Simulation summary

Bi2Ge2Se5 (No. 164) by vdW-DF-cx -> magnetization M 0.00 μB/atom
Ba2Ta2O7 (Immm) by r2SCAN+rVV10 -> magnetization M 0.00 μB/atom